Computed values

tetragonal Ag₂MgSnTe₄ in I4̄, no. 82, -1.2% uniaxial strain along [100] by GLLB-SC => computed minimum direct band gap 0.995 eV